Computed values

At the r2SCAN with HSE06's shift level, amorphous Ge34Se50Te16 (remark: a learned potential made the glass; this method failed a lab check: Tauc gap, between like materials) shows a theoretical E<sub>g</sub> (Tauc) of 1.09 eV.
According to r2SCAN+rVV10, a-Hf<sub>0.41</sub>Zr<sub>0.32</sub>Al<sub>0.27</sub>O<sub>x</sub> (remark: a learned potential made the glass) has a volumetric mass density of 6.784 g/cm³, a modulus of elasticity of 149 GPa, a mean coordination of the cations of 6.00, a mean bond length ⟨d⟩ of 2.052 angstrom and an E<sub>form</sub> of -3.57 eV/atom.